Simulation summary

r2SCAN predicts that orthorhombic BaSrY2S5 (Pnma, no. 62) has a density of 3.91 g/cm³, an energy above competing phases of 45 meV/atom and a cohesive energy of 5.42 eV/atom.